Computed values

MgLa2RhO6 (P21/c), (010) surface, 5.6 Å film by DFT-r2SCAN => CBM depth below vacuum 4.7 eV
HfAsP(100) slab (P4/nmm), 3.6 Å thick film by r²SCAN+SOC => CBM depth below vacuum 4.6 eV